* single Mg atom adsorbed on Ir(100): r2SCAN+rVV10 distance to the nearest Ir atom (at the easiest hop's saddle) 2.54 Å, height above the clean surface's outermost atom (at the easiest hop's saddle) 2.12 Å, Bader charge (at the easiest hop's saddle) 1.37 e, magnitude of its Hirshfeld spin moment (at the easiest hop's saddle) 0.00 μB